DFT results

At the DFT-PBEsol level, NiS (Fm-3m, #225) (+0.5% (001) biaxial strain) shows a DOS at E_F of 0.653 states/eV per atom, an average Fermi velocity of 6.932 10⁵ m/s, an E_strain of 0.487 meV per atom and a half-trace of the in-plane stress tensor (compression negative) of 1.642 GPa.